DFT results

AlGa8Pd6 (space group R-3), (10-11) surface plane, 11.7 Å slab
functional: r²SCAN+SOC
work function φ: 4.4 eV

D022 Al3Ta
functional: LDA+SOC
density of states within about 0.4 eV of the Fermi energy: 0.182 states/eV per atom

BiSbSeTe2, neutral selenium antisite on the tellurium site (Se_Te) (site 1 of 4) in a sheet, 20-atom supercell
functional: LAK
remark: doubtful
conduction band minimum below the vacuum level: 4.5 eV

PPd3Pt (space group C2/m), silver substituting for platinum (Ag_Pt), 1-in-6 replacement
functional: SG4
remark: doubtful: it includes the strain energy of another functional's geometry
substitutional energy: 0.6 eV

Cl2FrK (space group R-3m), (11-20) surface plane, 7.0 Å slab
functional: r²SCAN
conduction band minimum below the vacuum level: 1.1 eV

Ag2HgS3SnTe (space group Cm)
functional: PET-OMAD-S+D3(BJ) (machine-learned potential)
formation enthalpy: -0.2 eV/atom

Ba2Bi2Mg (space group Cmc21)
functional: HSEsol
theoretical band gap: 0.9 eV

Nb7Ti (space group I4/mmm), (100) surface plane, 6.9 Å slab
functional: HSE06
work function φ: 4.8 eV